Mn6SiC2F6 (P-31m) by r²SCAN+rVV10 => calculated energy band gap 0.00 eV
hexagonal Mg-Zr-Pd compound MgZrPd₂ (P6₃/mmc) by PET-MAD-S 1.6 (machine-learned potential) => frequency of the lowest Γ-point optical mode (negative values denote imaginary frequencies) 69.83 cm^-1
CO2 (P42/mnm), at 2 GPa by PBEsol+D3(BJ) => calculated energy band gap 6.48 eV
tetragonal In₂AsAl₂P₅ (I4̄m2) by DFT-HSE06 => calculated energy band gap 0.00 eV